Simulation summary

Calculations on Ca2Ag3GaGe4 (space group No. 115) with DFT (r2SCAN) yield a 450 nm reflectance of 53 %, a 550 nm reflectance of 49 %, a 633 nm reflectance of 50 % and a 650 nm reflectance of 51 %.
Calculations on ThIr2Si2 (space group No. 129) with DFT (r2SCAN) yield an electric field gradient (EFG) V_zz at thorium nuclei of 15.0 ×10²¹ V/m², a (V_xx − V_yy)/V_zz at the Th site of 0.00, a modulus of the thorium nuclear quadrupole coupling e²Qq/h of 1126 MHz and a highest NQR transition frequency for Th of 338 MHz.
Calculations on YRh2Sn (space group No. 123) with DFT (r2SCAN) yield a N(E_F) of 0.56 per eV per atom.
Calculations on Co3Al3Si4 (space group Im-3m) with DFT (r2SCAN) yield a lightness (L*) of 72, a CIELAB a* of 4, a b* value of 4 and a CIELAB chroma of 6.